According to PET-OMat-S (machine-learned potential), MgCdHgS₃ [Imm2] has a B0 of 53 GPa.

According to PBEsol, Ti₂TaRu₃ [Cmmm] has a B0 of 248 GPa.

At the LDA level, ZrMnZn₃Cu [R3m] shows a B0 of 148 GPa.

At the SevenNet-0 (machine-learned potential) level, BaCaO₂ [P4/mmm] shows a B0 of 82 GPa.

According to r²SCAN, Mg₃NiO₄ [Cmmm] has a B0 of 178 GPa.

According to HSE06, ZrRu₂Ge₂ [I4/mmm] has a B0 of 189 GPa.

According to rVV10, Pt3SeS5 [Cm] has a B0 of 53 GPa.

At the PBEsol level, SrB₂PtO₆ [R3̄] shows a B0 of 126 GPa.

According to LDA, HfSi [Fm3̄m] has a B0 of 136 GPa.

According to PBEsol, TiRh₂Ge [I4/mmm] has a B0 of 227 GPa.

At the SevenNet-l3i5 (machine-learned potential) level, Ti₃Mo₅ [C2/m] shows a B0 of 198 GPa.

At the PBEsol level, Y₆AsN₂S₂ [C2/m] shows a B0 of 101 GPa.